DFT results

Within PBEsol0, Cd2Hg2ZnS5 in I-4m2 (-1.5% biaxial strain in the (001) plane) is found to have a calculated direct band gap of 2.068 eV, a strain energy per atom of 1.947 meV atom⁻¹ and an average of the two in-plane principal stresses (tension taken as positive) of -0.894 GPa.
Ag5Cu3 in P4/mmm (uniaxial strain ε = -1.5% along [110]) was studied in PET-OMat-S (machine-learned potential), where its volume per atom equals 15.5 Å3/atom.
Rh4S3OCl4 in P3m1 was studied in rVV10, where its mass density equals 4.918 g/cm3, its nearest-neighbor distance averaged over all atoms equals 2.302 angstrom, its lattice parameter along the a axis equals 6.763 angstrom, its length of lattice vector c equals 5.674 angstrom and its mean first-shell distance ⟨R⟩ for the Rh site equals 2.371 angstrom.
Within PET-MAD-S 1.6 (machine-learned potential), YAgTeSe in Cmm2 is found to have a volume per atom of 27.0 Å3/atom.
Within PBEsol+DMFT, Zr2PdGa in P4/mmm is found to have a maximum dynamically screened moment of a d shell in the paramagnetic state of 0.024 Bohr magnetons, a maximum equal-time d-shell moment of 0.801 Bohr magnetons and a quasiparticle mass enhancement of 1.008.
CaScLi2Ga2 in P-3m1 (at the lattice parameters of CaScCu2Ga2) was studied in PBEsol, where its electronic DOS in a window of about ±0.2 eV centered on the Fermi energy equals 0.601 states/eV per atom.
Within PBEsol, Ga3AlPBi3 in Pmm2 is found to have a frequency of the lowest Γ-point optical mode (negative values denote imaginary frequencies) of 27.81 cm^-1.
AuSn in I4/mmm was studied in r2SCAN (remark: doubtful), where its mean Fermi velocity ⟨v_F⟩ equals 11.70 10⁵ m/s and its bulk resistivity × MFP, c direction equals 8.310 10⁻¹⁶ Ω m².
CaAg2SiSe4 in I222 was studied in r2SCAN, where its electron effective mass equals 0.22 mₑ.
Within PET-OMAD-S (machine-learned potential), PbSnSe2 in P4/mmm ((001) biaxial strain, ε = +0.8%) is found to have a frequency of the lowest Γ-point optical mode (negative values denote imaginary frequencies) of -47.33 cm^-1.
Within r2SCAN, Ge3P4 in P-43m is found to have a calculated direct band gap of 0.462 eV.
ordered CaCuSi0.5Ge0.5 in P-6m2 was studied in PBEsol, where its volume per atom equals 19.7 Å3/atom.
InGa2Al3As6 in P3m1 (+4.5% biaxial strain parallel to (0001), zero out-of-plane strain) was studied in PBEsol, where its frequency of the lowest Γ-point optical mode (negative values denote imaginary frequencies) equals 34.51 cm^-1.
Within r²SCAN+rVV10, TiMnRhSn in F-43m (at the lattice parameters of TiMnCoSn) is found to have a net magnetization of 0.00 μB/atom.
Within HSE06+BSE, CsO4Br in F-43m (at the lattice parameters of CsO4Cl) is found to have a binding energy E_b of the lowest-energy direct exciton of 3.310 eV and a lowest optically allowed excitonic transition energy of 4.155 eV.
Ca6Si2SO in C2/m was studied in r²SCAN+rVV10, where its calculated electronic band gap equals 0.87 eV.
BaAg2Zn in R-3m was studied in PBEsol (remark: without LO-TO splitting), where its top zone-centre optical mode equals 162 cm^-1.
Within SevenNet-l3i5 (machine-learned potential), bismuth oxysulphide in C2/c is found to have an E_form of -0.90 eV per atom.
Within PET-MAD-S 1.6 (machine-learned potential), Ga2Al2N3P in Cmm2 is found to have a Debye temperature from elastic constants of 663.2 K.
Within PBEsol, Sc4InN2S in P-6m2 (at the lattice parameters of Sc4InC2S) is found to have a phonon-limited basal-plane resistivity at 300 K of 21.64 uOhm cm, a ρ_ph(300 K) along c of 413.5 uOhm cm, a total EPC strength λ of 0.413 and an electron mean free path λ (300 K) of 5.277 nm.
InSnF5 in Immm ((001) biaxial strain, ε = -0.75%) was studied in r2SCAN, where its calculated electronic band gap equals 2.40 eV.
Sc2AsPSe8 in P1 was studied in rVV10, where its E_form equals -0.58 eV per atom.
ordered In0.2Ga0.8Sb0.2P0.8 in Cm was studied in HSE06, where its E_form equals -0.39 eV per atom.
rutile tin(IV) oxide (-4.5% strain along [110], no Poisson relaxation) was studied in r2SCAN, where its nearest-neighbor distance averaged over all atoms equals 2.011 angstrom, its shortest Sn–X distance (X in the first shell) equals 1.975 angstrom and its longest Sn bond length in the first coordination shell equals 2.074 angstrom.
Within r²SCAN+D3(BJ), Ag2HgSiSTe3 in Cm is found to have an E_form of -0.19 eV per atom.
Within HSE06, ordered Cs1.5Rb0.5CuAs0.5P0.5 in Pm (remark: doubtful: it includes the strain energy of another functional's geometry) is found to have a formation energy referenced to the Pm phases of Cs3RbCu2As2 and Cs3RbCu2P2 of -2.015 meV atom⁻¹.
Within PET-OMat-S (machine-learned potential), B2Ga2Al3As7 in R3m is found to have a frequency of the lowest Γ-point optical mode (negative values denote imaginary frequencies) of 38.40 cm^-1.
Within r2SCAN, Ti2AgH2 in I4/mmm is found to have a frequency of the lowest Γ-point optical mode (negative values denote imaginary frequencies) of 132.1 cm^-1.
FrRhF6 in R-3 was studied in r2SCAN (remark: doubtful: two programs disagree under PBEsol), where its lattice parameter along the a axis equals 7.923 angstrom and its length of lattice vector c equals 8.094 angstrom.
Be5Ti in P6/mmm was studied in PBEsol+SOC, where its volume per atom equals 9.3 Å3/atom.
V5TaIr2 in P-4m2 was studied in SevenNet-l3i5 (machine-learned potential), where its compression modulus equals 238 GPa.
CuSn2GaO4 in C2/m (uniaxial strain ε = +2% along [001]) was studied in r2SCAN, where its strain energy per atom equals 2.887 meV atom⁻¹ and its tension-positive uniaxial stress equals 3.254 GPa.